GeLa6P4 (space group Cmcm) | r²SCAN+rVV10 | magnetic moment: 0.00 μB per atom
AcO6RhSb (space group P-31c) | r²SCAN | energy above hull: 35 meV/atom